First-principles data

We ran HSE on Ag2CoGeSe4 (space group Pmn21) (spins up-down-up-down) and found that its net magnetization is 0.00 μB/atom. We ran TPSS on CuCo$_{5}$ (space group P2/m) (+1.5% (010) biaxial strain) and found that its net magnetization is 1.39 μB/atom. When AlGaMn$_{4}$N$_{2}$ (space group P$\bar{6}$m2) (with the lattice vectors of Ti$_{4}$GaAlN$_{2}$) is calculated with HSE, the net magnetization is 1.84 μB/atom. We ran GGA-PBEsol on NiPrSi (space group I4$_{1}$md) and found that its net magnetization is 0.63 μB/atom. We ran HSE on Pt$_{2}$CoCr (space group P4/mmm) (+4.5% (001) biaxial strain) (remark: doubtful: the cells may be in different spin or electronic states, so their differences needn't come from the stated change) and found that its net magnetization is 1.52 μB/atom. When Ni$_{4}$Pt$_{2}$FeMn (space group Pmm2) (+1.6% biaxial strain parallel to (001), zero out-of-plane strain) is calculated with GGA-PBEsol, the net magnetization is 1.23 μB/atom. When Fe2Rh5Cu (space group I4/mmm) is calculated with GGA-PBEsol, the net magnetization is 0.00 μB/atom. We ran GGA-PBEsol on Mn5Fe2Co3 (space group P4/mmm) (-2% biaxial strain in the (100) plane) and found that its net magnetization is 1.77 μB/atom. When Cr$_{3}$NbC$_{4}$ (space group Pm$\bar{3}$m) is calculated with PBEsol+SOC, the net magnetization is 0.46 μB/atom. When CCoTS (space group Fmm2) (-3% axial strain in the [010] direction) is calculated with HSE, the net magnetization is 0.00 μB/atom. When NiMn$_{2}$Cr (space group Fm$\bar{3}$m) is calculated with MS-B86bl (remark: doubtful), the net magnetization is 1.42 μB/atom. We ran GGA-PBEsol on Zr5FeZn4 (space group P4/mmm) and found that its net magnetization is 0.05 μB/atom. We ran optB86b-vdW on HfTi2Cr2N5 (space group R3m) and found that its net magnetization is 0.52 μB/atom. We ran PBEsol+SOC on FeYKCl$_{6}$ (space group P312) and found that its net magnetization is 0.44 μB/atom. We ran GGA-PBEsol on YFe$_{2}$O (space group Imma) and found that its net magnetization is 0.15 μB/atom. We ran r²SCAN on SnCr$_{3}$PbO$_{9}$ (space group Cc) and found that its net magnetization is 0.29 μB/atom. When Pd2Ni2Al (space group I4/mmm) is calculated with GGA-PBEsol, the net magnetization is 0.20 μB/atom. We ran GGA-PBEsol on Zn$_{4}$FeLu (space group F$\bar{4}$3m) and found that its net magnetization is 0.16 μB/atom. When Pd4MnNi4 (space group I4/mmm) is calculated with HSE12s, the net magnetization is 0.97 μB/atom. We ran GGA-PBEsol on ZnMnPb$_{2}$O$_{2}$SeS (space group P3m1) (remark: doubtful: a reported test of magnetic order or of stability may not show what is said of it) and found that its net magnetization is 0.62 μB/atom. When CuNpPO (space group P4/nmm) (+2.4% axial strain in the [001] direction) is calculated with PBEsol+SOC, the net magnetization is 0.67 μB/atom. When Co4Pt5Cu (space group P4/mmm) (+3% biaxial strain in the (001) plane) is calculated with GAM, the net magnetization is 1.04 μB/atom. We ran GGA-PBEsol on ZnSnEu$_{3}$Te$_{5}$ (space group R3m) (at p = 1 GPa) and found that its net magnetization is 2.10 μB/atom. We ran LDA on gupeiite (triiron silicide) and found that its net magnetization is 1.02 μB/atom. As measured, it has a saturation moment per atom of 1.2 μB (DO3, extrapolated to 0 K).